[RPBE-D3//r2SCAN+rVV10] AlCl3 adsorbed on amorphous SiO2 with 2.1 OSiMe3 and 2.1 OH per nm², coverage 0.69 per nm², intact (remark: not checked against measurements; distant slab atoms move, so it may depend on the cell's size; one small patch, and a learned potential made the glass; counts from the monomer, though the vapour can be largely dimers; the surface is metastable, as it has a lower form): adsorption energy (negative if bound) = -1.29 eV
[optB88-vdW//rev-vdW-DF2] adsorbed cyclo-C(CHCH3)CHCHCHCH on the (0001) surface of ruthenium (remark: the same calculation in rev-vdW-DF2 missed its lab check): adsorption energy (negative if bound) = -3.57 eV, formation energy (against CH4(g) and H2(g)) = 4.65 eV
[rev-vdW-DF2//r2SCAN+rVV10] CO2 on fluorinated α-Al2O3(0001) with 15.3 bridging F/nm², molecular adsorption, coverage 0.73 nm⁻² (remark: not checked against measurements): adsorption energy (negative if bound) = -0.14 eV
[ωB97M-V//r2SCAN+rVV10] EtNH2 adsorbed on Si(100)-(2×1), with one H on each dimer atom, coverage 0.85 per nm², intact (remark: not checked against measurements): adsorption energy (negative if bound) = -0.39 eV
[RPA@PBEsol//r2SCAN+rVV10] pyridine adsorbed on amorphous HfO2 with 6.7 OH per nm², molecular adsorption, coverage 0.84 nm⁻² (remark: not checked against measurements; one small patch, and a learned potential made the glass): adsorption energy (negative if bound) = -1.20 eV
[rev-vdW-DF2] adsorbed N2 on clean CoSi2(111) with a Si–Co–Si triple layer as the outermost layer, molecular adsorption, coverage 0.91 nm⁻² (remark: not checked against measurements): adsorption energy (negative if bound) = -0.34 eV
[r2SCAN+rVV10//rev-vdW-DF2] MoO2F adsorbed on the Mo(110) surface precovered with 16.9 × 10^14 Si atoms/cm², supercell area of 1.12 nm² (remark: the same calculation in rev-vdW-DF2 missed its lab check on clean surfaces; the surface itself rearranges; the layer rearranges into a higher form than its reference, and a lower one may exist; an adsorbed state may be short-lived): adsorption energy (negative if bound) = -3.43 eV, change in adsorption energy from the clean surface (positive if weaker) = 2.27 eV
[r2SCAN+rVV10] Mo(NMe2)4 adsorbed on β-Si3N4(0001) with 6.0 NH2 and 6.0 NH per nm², molecular adsorption, coverage 0.67 nm⁻² (remark: not checked against measurements): adsorption energy (negative if bound) = -0.65 eV